Simulation summary

compound, symmetry, method, result
ordered Mg₀.₂₅Zn₀.₇₅SiO₃, C2, DFT (PBEsol), average distance d_avg from Mg to the 6 nearest atoms 2.112 angstrom; average distance d_avg from Zn to the 6 nearest atoms 2.239 angstrom
C₃Cd₂MgN₆, C2/m, DFT (PBEsol), average distance d_avg from Mg to the 6 nearest atoms 2.203 angstrom; average distance d_avg from Cd to the 6 nearest atoms 2.361 angstrom